First-principles data

Compound & Space group & System & Method & Remark & Electron band mass [m0] & experiment \\
\hline
RuO4 & C2/c & at 4 GPa & DFT-LDA & - & 1.70 & - \\
Bi2MgO6Ti & R-3, No. 148 & - & GGA-PBEsol & doubtful & 1.03 & - \\
LiNbO3-type MnO3Ti & - & - & GGA-PBEsol & doubtful & 2.35 & - \\
Al4GaN6Sc & Cm, No. 8 & - & GGA-PBEsol & - & 0.29 & - \\
tetragonal scheelite INaO4 & - & - & GGA-PBE & - & 0.54 & - \\
Al2LaO6Y & I-42m, No. 121 & biaxially strained by +0.8% in the (001) plane & GGA-PBEsol & - & 0.64 & - \\
TeI & - & sheet, -1.5% biaxial strain in its plane & PBE+D3 & - & 0.17 & - \\
C6Si5Sn & Cm, No. 8 & - & GFN1-xTB (tight binding) & - & 0.71 & - \\
Al4O8Sn & C2/m, No. 12 & - & GGA-PBEsol & - & 0.40 & - \\
GeSi4 & R3m, No. 160 & biaxially strained by -1.5% in the (0001) plane & GGA-PBEsol & doubtful: the gap is so narrow that the bands may be inverted & 0.27 & - \\
Ca2GeO6Ti & R3, No. 146 & - & PBEsol+U & doubtful & 1.22 & - \\
GaO6Sr2V & Fm-3m, No. 225 & - & GGA-PBEsol & - & 1.54 & - \\
luzonite-type Ga3InP4 & P-43m & - & GGA-PBEsol & - & 0.12 & - \\
orthorhombic ZnSiN2 & Pna21 & +1.5% uniaxial strain along [100], other dimensions held & GGA-PBEsol & - & 0.32 & - \\
AlBiFe2O6 & R3, No. 146 & - & GGA-PBE & - & 1.73 & - \\
O6SnSr2Zr & I4/m, No. 87 & - & r²SCAN & - & 0.53 & - \\
cubic Br3CsPb & Pm-3m, No. 221 & 1.5 GPa & revPBE+SOC & - & 0.12 & - \\
BaO6SrTiZr & I-4, No. 82 & - & GGA-PBE & - & 0.65 & - \\
C2SiSn & P3m1, No. 156 & P3m1 chemical order, 38% hetero-pairs & GGA-PBEsol & - & 0.39 & - \\
CdS6Sn5 & Pm, No. 6 & - & r²SCAN & - & 0.37 & - \\
paraelectric CsH2O4P & - & - & DFT-LDA & - & 0.46 & - \\
LaO12Sb5 & R-3m, No. 166 & - & r²SCAN & doubtful & 1.32 & - \\
Zr3TiSe8 & Amm2 & - & DFT-LDA & - & 1.14 & - \\
C4Si3Sn & P-43m, No. 215 & - & GGA-PBEsol & - & 0.60 & - \\
O6PbSnTi2 & P4/mmm, No. 123 & - & GGA-PBEsol & doubtful & 0.64 & - \\
ClO4Tl & F-43m, No. 216 & under biaxial strain of +2.25% in the (110) plane, other dimensions fixed & DFT-LDA & doubtful & 0.74 & - \\
Ge3SiO8 & C2/m & -0.8% uniaxial strain along [001] & rev-vdW-DF2 & - & 0.28 & - \\
NbO5Ta & Pm, No. 6 & under uniaxial strain of -1.5% in the [001] direction & vdW-DF-cx & - & 0.68 & - \\
GaInO3 & Cm, No. 8 & biaxially strained by +1.5% in the (100) plane & GGA-PBE & - & 0.16 & - \\
TiSi3O8 & P2/m & - & GGA-PBE & - & 1.09 & - \\
seifertite (O2Si) & - & - & GGA-PBEsol & - & 0.41 & O2Si (amorphous): electron mass 0.5 m_e (film, tunnelling effective mass, thermally grown thin oxide, Fowler-Nordheim tunnelling) \\
HgMgS2 & R3m, No. 160 & - & GGA-PBEsol & - & 0.10 & - \\